Calculated properties

H interstitial in amorphous In-La-O (In:La = 5:1) / HISS (remark: a learned potential made the glass; not checked against measurements; some of its traps are shallow in r2SCAN, and may ionise in a larger cell) / σ[ε(+1/-1)], site-to-site: 0.33 eV / spread (1σ) of the +1/-1 defect transition level over sites, once any downhill hop has occurred in each charge state: 0.33 eV
V_O+H complex in a-InTaO with In:Ta = 5:1 / hybrid DFT (HSE06) (remark: a learned potential made the glass; not checked against measurements; the RPA puts such levels lower in energy; single trapped electrons weren't searched, and may be lower in hybrids; at some sites another trap is over 1 eV lower) / σ[ε(+1/-1)], site-to-site: 0.15 eV / spread (1σ) of the +1/-1 defect transition level over sites, once any downhill hop has occurred in each charge state: 0.27 eV
V_O+H complex in a-InNbO with In:Nb = 5:1 / hybrid DFT (HSE06) (remark: a learned potential made the glass; not checked against measurements; the RPA puts such levels lower in energy; single trapped electrons weren't searched, and may be lower in hybrids; some of its traps are shallow in r2SCAN, and may ionise in a larger cell) / σ[ε(+1/-1)], site-to-site: 0.28 eV / spread (1σ) of the +1/-1 defect transition level over sites, once any downhill hop has occurred in each charge state: 0.24 eV
H interstitial in amorphous In-Hf-O (In:Hf = 5:1) / DFT (r2SCAN) (remark: a learned potential made the glass; not checked against measurements; the RPA puts such levels lower in energy) / std. dev. among sites of the +1/-1 transition energy level (only hydride sites kept for q = -1): 0.18 eV
an O vacancy in amorphous Ga-Sn oxide (Ga:Sn = 1:1) / HISS (remark: a learned potential made the glass; not checked against measurements; some of its traps are shallow in r2SCAN, and may ionise in a larger cell; at some sites another trap is over 1 eV lower) / σ[ε(+2/0)], site-to-site: 0.61 eV / spread (1σ) of the +2/0 defect transition level over sites, once any downhill hop has occurred in each charge state: 0.65 eV / site-to-site standard deviation of the ε(+2/0) charge-transition level, both charge states at the same site: 0.50 eV
interstitial O in amorphous In-Ga-Zn oxide (In:Ga:Zn = 2:1:1) / DD-PBE0 (remark: a learned potential made the glass; not checked against measurements, and a related check on crystals missed) / σ[ε(0/-2)], site-to-site: 0.19 eV / standard deviation over sites of the (0/-2) transition level above the valence band maximum: 0.17 eV
V_O in amorphous Ga-Sn-Zn-O (Ga:Sn:Zn = 1:2:4 at. ratio) / HSE06 (relaxed in HSE06) (remark: a learned potential made the glass; not checked against measurements; the RPA puts such levels lower in energy; some of its traps are shallow in r2SCAN, and may ionise in a larger cell) / σ[ε(+2/0)], site-to-site: 0.54 eV / spread (1σ) of the +2/0 defect transition level over sites, once any downhill hop has occurred in each charge state: 0.42 eV / site-to-site standard deviation of the ε(+2/0) charge-transition level, both charge states at the same site: 0.29 eV
H interstitial in 1:2:4 (Al:Sn:Zn) amorphous Al-Sn-Zn oxide / DD-PBE0 (remark: a learned potential made the glass; not checked against measurements) / std. dev. among sites of the +1/-1 transition energy level (only hydride sites kept for q = -1): 0.25 eV
N on O's site in amorphous Ga-Zn oxide (Ga:Zn = 1:1) / DD-PBE0 (remark: a learned potential made the glass; not checked against measurements, and a related check on crystals missed) / σ[ε(+1/-1)], site-to-site: 0.30 eV / standard deviation over sites of the (+1/-1) transition level above the valence band maximum: 0.27 eV
V_O in amorphous In-Mg-Zn-O (In:Mg:Zn = 3:1:2 at. ratio) / HSE06 (relaxed in HSE06) (remark: a learned potential made the glass; not checked against measurements; the RPA puts such levels lower in energy; leaves out sites that trap nothing; some of its traps are shallow in r2SCAN, and may ionise in a larger cell) / σ[ε(+2/0)], site-to-site: 0.28 eV / spread (1σ) of the +2/0 defect transition level over sites, once any downhill hop has occurred in each charge state: 0.14 eV / site-to-site standard deviation of the ε(+2/0) charge-transition level, both charge states at the same site: 0.23 eV